DFT results

Molybdenum at an interstitial site in tetragonal perovskite BTO was studied in r2SCAN with HSE06 band edges (remark: the perfect host is probably unstable at 0 K; a lower state may be missing; less sure for a partly filled d or f shell; an unsure finite-size correction; the host's gap is unsure), where its (5+/6+) thermodynamic transition level above the valence band edge equals 1.59 eV and its (5+/6+) thermodynamic transition level below the conduction band edge equals 1.72 eV.